First-principles data

formula	symmetry	system	theory	frequency of the lowest Γ-point optical mode (negative values denote imaginary frequencies) [cm⁻¹]
Sr$_2$CAs$_2$ClBr	Cm	[010] axis strained by -1.5%, remaining dimensions unchanged	HSE06	36.46